Calculated properties

Formula; Space group; System; Functional; Remark; Result
BP; F-43m; non-dissociated screw dislocation, Burgers vector 1/2⟨110⟩, line along ⟨110⟩, core structure: glide set, reconstructed with a double period, dipole array with cores 16 Å apart; HSE06 on r2SCAN geometries; "the same calculation in r2SCAN missed its lab check; the lowest core is split in two, so its energy depends on the cell"; core energy relative to the lowest-energy core structure in r2SCAN 0.108 eV/Å
gaseous TeH(CF3); -; name: hydrido(trifluoromethyl)tellurium; r2SCAN-D4//ωB97X-D3(BJ); not checked against measurements; "vertical ionization potential 9.26 eV; adiabatic ionisation energy 9.08 eV; adiabatic electron affinity Eea 0.82 eV; anion vertical detachment energy 1.87 eV"
a-InGaZnO4 (low density, 5.53 g/cc); -; "H atom (neighbours Ga at 1.58 Å (which has 3 O); nearest O at 2.44 and 2.61 Å) at an O vacancy holding one H (charge 0; as H on metal; the missing O was bonded to 1 In, 2 Ga and 1 Zn; nearest metals Ga at 1.8 Å, In at 2.5 Å, Ga at 2.6 Å, Zn at 2.6 Å and Zn at 3.3 Å)"; LAK on r2SCAN geometries; "a learned potential made the glass; it may ionize in a larger cell; this form is never the stable one in HSE06"; s contribution to the local spin moment in the PAW sphere 0.003 electrons
atomic H on free-standing single-layer WS2; -; coverage 0.72 per nm²; RPBE-D3//r2SCAN+rVV10; not checked against measurements; "E_ads (negative for stable adsorption) -0.45 eV; E(adsorbate/surface) − E(surface) − ½E(H2) 1.84 eV"
methylated silica glass (SiCOH) with three Si atoms for every two methyl groups (simulation cell Si27C18O45H54); -; one NO molecule, at one cell's bottleneck, centred 1.87 Å from the nearest atom of the undisturbed glass, closest contact O to H 2.32 Å, at the transition state; r2SCAN+rVV10; "the glass is a bond-switching model; the search can miss sites where the gas takes an electron or reacts"; "overall charge on the molecule by Bader partitioning -0.04 e; proportion of the isolated molecule's spin that remains localised on it 0.97; bond length of the molecule 1.166 Å; max. glass-atom displacement 0.53 Å; strain energy E_strain of the host glass 0.24 eV"
H + Mg system (two neutral atoms in free space); -; lowest electronic state found, head-on collision, by centre-of-mass energy; scalar-relativistic Hartree-Fock; not checked against measurements; r_min at 1000 eV 0.0999 Å
the gas-phase dissociation ZrCpMe3 → ZrCpMe2 + CH3; -; -; r2SCAN-D4//ωB97X-D3(BJ); not checked against measurements; dissociation energy at 0 K 2.88 eV
MoN(CO)2 on Mo(110); -; -; rev-vdW-DF2; -; "adsorbate net charge from Bader charge analysis -2.57 e; Δφ on adsorption at 1.12 nm² per adsorbate 0.08 eV; highest adsorbate normal-mode frequency (harmonic approximation) 1209 1/cm"
the transition state of the gas-phase silylation Ga(CH3)3 + Si2H6 → Ga(SiH3)(CH3)2 + SiH3CH3; -; singlet path; ωB97X-D3(BJ); -; "magnitude of the imaginary wavenumber 310 1/cm; Ga···Si separation in the additional bonding contact between the reactants 2.57 Å; Mayer bond index of the additional Ga–Si bond joining the two reactants 0.34; Hirshfeld charge of the first reactant fragment 0.01 e"
Ir(111), with a quarter layer of O in fcc hollows (2×2); -; "surface Ir atom (bonded to 9 Ir, and to N of the adsorbate; 1.1 Å below the adsorbate-free surface's top heavy atom) beside intact adsorbed trisilylamine, coverage 0.98 per nm²"; r2SCAN on r2SCAN+rVV10 geometries; at best metastable, as a reacted form is lower; "net Bader charge of the iridium atom in the ground state 0.07 e; Ir Bader charge (core-hole state, incl. hole charge) -0.09 e"
hydroxylated (0001) slab of wurtzite ZnO (bridging OH: 5.6 nm⁻²); -; "surface O atom (bonded to Zn, and to W of the adsorbate; 0.5 Å above the adsorbate-free surface's top heavy atom) beside the adsorbed product of the step O-H* + WF6 → O-WF5* + HF, coverage 0.92 per nm²"; r2SCAN ΔSCF on r2SCAN+rVV10 geometries; "its lab check passed, but had no case like this; the slab has an unscreened polarization field; the slab's own field lowers the top's lines by roughly 0.2 eV against the substrate's; the product may have lower forms; less sure, as electrons probably drifted into a level that the hole pulls down"; "O 1s core ionization energy (relative to the vacuum level of the surface with no adsorbate, calibrated using one experimental peak) 533.84 eV; O 1s chemical shift referenced to the substrate's own O 1s line 0.57 eV"
the reaction SiC* → C* + Si* on Ru(0001); -; -; rev-vdW-DF2; -; "length of the breaking C-Si bond in the transition state 2.39 Å; transition-state imaginary-mode wavenumber with immobile slab atoms, sign dropped 150 1/cm; total net Bader charge of the adsorbed species in the TS geometry -0.14 e; ΔZPE‡ (forward) -0.01 eV"
amorphous In-Ga-Zn oxide (In:Ga:Zn = 3:2:1); -; O atom (neighbours Ga at 1.80 Å (which has 5 O), Zn at 2.03 Å (5 O), In at 2.11 Å (6 O)), defect-free, quenched sample 2; LAK ΔSCF on r2SCAN geometries; "not checked against measurements; a learned potential made the glass"; O 1s XPS binding energy shift vs. the mean over O atoms in the defect-free film -0.76 eV
Si(110), with one H on each top Si atom, after adsorbing 1.6 H per nm²; -; reaction 1/2 H2(g) → H(surface), 1.25 nm² cell; r2SCAN+rVV10; "this method missed its lab check on metals; a rebuilt layer, which a real surface needn't reach"; cumulative average reaction energy up to this coverage, starting from zero 0.20 eV
gas-phase reaction HfCl4 + Si(OH)(OSiH3)3 → Hf(OH)Cl3 + SiCl(OSiH3)3; -; "second reactant: a molecular model of a lone silanol; surface modeled: silica"; r2SCAN-D4//ωB97X-D3(BJ); not checked against measurements; molar reaction enthalpy ΔrH at T = 298 K 26.1 kJ/mol
AlN in the flat-layer P6_3/mmc-type hexagonal structure (planarity imposed), with Ca on 8.33% and Si on 8.33% of cation sites; -; clamped to the wurtzite phase's (0001) plane at -2% biaxial strain, one quasi-random Al40Ca4Si4N48 cell; LDA; not checked against measurements; ΔE vs. wurtzite film 598.0 meV per formula unit
amorphous indium gallium oxide with an atomic In:Ga ratio of 3:1; -; "O atom (bonded to 4 In; to 3 In without the defect; 3.98 Å from the defect) at an O vacancy (charge +2; the missing O was bonded to 4 In; nearest metals In at 2.0 Å, In at 2.2 Å, In at 2.3 Å, In at 3.0 Å and Ga at 3.2 Å)"; r2SCAN; "not checked against measurements; a learned potential made the glass; without the cell's charged background, about 0.2 eV higher per unit of positive charge; with the core hole its sign may differ"; "O 1s BE shift (initial state only) vs. mean O BE of the defect-free film -0.13 eV; O 1s binding energy shift without final-state effects, relative to the same atom in the absence of the defect 0.23 eV"
sublimation Zn2(C5H11N2)4(s) → Zn2(C5H11N2)4(g) (C5H11N2 has SMILES C=C(C)[N-]N(C)C); -; molecular crystal, space group P21, 2 formula units per primitive cell; r2SCAN+rVV10//rev-vdW-DF2; the same calculation in rev-vdW-DF2 missed its lab check on differences between like compounds; "vibrationless sublimation energy Δ_subE at 0 K 156.5 kJ/mol; sublimation enthalpy at 298 K, estimated as the static lattice energy magnitude minus 2RT 151.6 kJ/mol"
non-crystalline In–Ga–Zn oxide with [In]:[Ga]:[Zn] = 1:3:6; -; "O atom (bonded to 2 Ga and 1 Zn; 2.89 Å from the defect) at interstitial H (charge +1; as a hydroxyl; nearest metals Ga at 2.4 Å, Zn at 2.6 Å, Zn at 2.7 Å, Zn at 2.8 Å and Ga at 3.2 Å)"; r2SCAN; "such values missed their lab check; a learned potential made the glass"; "C_Q(¹⁷O) 5.27 MHz; ηQ 0.39"
abstraction reaction VOCl3 + H → VOCl2 + HCl in the gas phase; -; -; PW6B95-D3(BJ)//ωB97X-D3(BJ); the same calculation in ωB97M-V missed its lab check on transition metals' reaction enthalpies; molar reaction enthalpy ΔrH at T = 298 K -125.6 kJ/mol
CdTe; F-43m; intrinsic stacking fault (ISF) on (111), under 3% tensile strain along the plane's normal, counting the work against that constant stress; HSE06 on r2SCAN geometries; not checked against measurements; fault energy per unit area 6.8 mJ/m²
OH-terminated amorphous SiO2 (4.1 OH nm⁻²); -; "etch step (*O)SiF3 + CH2F2(g) → *OCH2F + SiF4(g) (CH2F2 breaking the last Si-O back bond; once the site has reacted with 2 HF), at the Si that starts bonded to F at 1.56, F at 1.57, F at 1.57 and O at 1.60 Å, whose 1.60 Å bond breaks, 1.45 nm² cell"; r2SCAN+rVV10; "not checked against measurements; one patch of a glass that a learned potential made; one site of one small amorphous model; the surface is metastable, as it has a lower form"; "adsorption energy E_ads before reaction (negative = exothermic) -0.38 eV; E(separated products) − E(separated reactants) 0.14 eV; reaction energy E_rxn (separated reactants to separated products, best of the sites sampled) -0.10 eV; E(adsorbed products) − E(separated reactants) -0.28 eV"
Al3Ti; I4/mmm; nitrogen diffusing interstitially, at the highest saddle for diffusion within the (001) plane, N next to 3 Al and 1 Ti; r2SCAN; -; "vibrational quantum of N for the lower of two modes orthogonal to the reaction coordinate (rigid host) 64 meV; energy ħω of the higher of the two N modes transverse to the diffusion path (frozen lattice) 80 meV"
β-Si3N4(0001) with 6.0 NH2/nm² and 6.0 NH/nm²; -; "band of the Si-N stretch of NH2 bonded to Si (mixed with the motion of the slab's own bonds; 2 modes per cell) at the reacting site before the step N-H* + HfCp(NMe2)3 → N-Hf(C5H5)(NMe2)2* + HNMe2, 1.5 nm² cell"; rev-vdW-DF2; -; mean bond length ⟨r⟩ of the stretching bonds 1.741 Å